DFT results

Task: estimate the BEEF-vdW on rescaled rev-vdW-DF2 geometries result for outward hopping of atomic N at the Al(111) facet (N coverage 2.0 nm⁻², lowest-energy subsurface site (depth ≤ 2.15 Å) → lowest-energy adsorption site) (remark: a lower route may have been missed).
Answer: overall barrier height excluding zero-point energy 1.03 eV

Task: estimate the r2SCAN+rVV10 on r2SCAN geometries result for decohesion at a (110) layer of tin atoms substituting for copper in Cu [No. 225] (2.77 Sn atoms/nm² (1 per 4 primitive surface cells), charge-neutral supercell, cleaved between atomic layers 1.26 Å apart) (remark: not checked against measurements).
Answer: rigid ΔW_sep per Sn atom (doped minus pure crystal) -1.39 eV, σ_max of the rigid traction–separation curve (estimated at the r²SCAN peak position) 20.3 GPa and relative change in maximum cleavage stress with respect to the pristine crystal, estimated at the separation where the r²SCAN traction peaks -16.8 %

Task: estimate the harmonic transition-state theory on rev-vdW-DF2 result for cyclo[CH(O)CHCHCHCH](ads) → CHCHCHCHCHO(ads) on Mo(110) (remark: this method missed its lab check on barriers).
Answer: log10 k_fwd (s⁻¹) at 200 °C 7.0, log10 k_fwd (s⁻¹) at 300 °C 8.0, log10 k_fwd (s⁻¹) at 400 °C 8.8 and log₁₀ of the backward rate constant kb (s⁻¹) at 300 °C 3.6

Q: What does ωB97X-D3(BJ) give for the protolytic elimination of HCl from MoCl4 + CH3OH to form Mo(CH3O)Cl3 in the gas phase?
A: The d(Mo-Cl) for the reacting bond of reactant 1 is 2.22 angstrom, the Mayer bond order of the reacting Mo-Cl bond in the first reactant is 1.12, the Hirshfeld charge of Mo in the first reactant is 0.61 e, the H–O bond length (reacting bond, second reactant) is 0.96 angstrom and the H–O Mayer bond order in the second reactant (reacting bond) is 0.98.

Task: estimate the harmonic transition-state theory on RPBE//rev-vdW-DF2 result for Al(CH2CHCH2)I2(a) → AlI2(a) + CH2CHCH2(a), CoAl(110), Al/Co termination (remark: a bond is so stretched that an adsorbate may be little more than its pieces; only an estimate, as no saddle converged).
Answer: log10(k_rev/s⁻¹) at 300 °C, per site at unit coverages 0.8

Q: What does rev-vdW-DF2 give for an adlayer of CN on Rh(211) (1.07 nm² cell) (remark: the surface itself rearranges; may be far too high, as forms that rebuild the surface were set aside)?
A: The φ (coverage 12.2 nm⁻²) is 8.65 eV and the mean atoms-in-molecules (Bader) net charge per adsorbate at 12.2 per square nanometre is -0.42 e.

Task: estimate the RPBE//rev-vdW-DF2 result for the reaction CCCC* → CCC* + C* on Al-terminated Al3Ti(110) (remark: the surface itself rearranges).
Answer: forward activation barrier from the adsorbed reactant 0.59 eV

Task: estimate the LAK result for Ni2ZrSn [Fm-3m] (r2SCAN structure).
Answer: ballistic-limit conductance per cross-sectional area, current crossing the (001) plane 0.508 ×10¹⁵ S/m², ballistic-limit conductance per cross-sectional area, current crossing the (110) plane 0.523 ×10¹⁵ S/m² and ballistic-limit conductance per cross-sectional area, current crossing the (111) plane 0.545 ×10¹⁵ S/m²